r2SCAN meta-GGA run on diffusion of the pair of substitutional As and a vacancy on Si sites along the (101) twin boundary in C54 TiSi2, in the a<b<c setting (remark: not checked against measurements) finished: segregation energy from the same defect in bulk TiSi2 (negative if bound) = -1.27 eV
DFT (PBEsol) run on diffusion of the interstitial C along the coincidence interface of C54 TiSi2(001) with Ta-terminated WC-type TaN(0001), matched at 7:19 surface cells, rotated by 4.2°, TaN strained by -1.2% and -1.8%, with a the shortest axis and c the longest (remark: the same calculation in r2SCAN missed its lab check; an idealized interface; not relaxed in its magnetic state) finished: segregation energy from the same defect in bulk TiSi2 (negative if bound) = -2.20 eV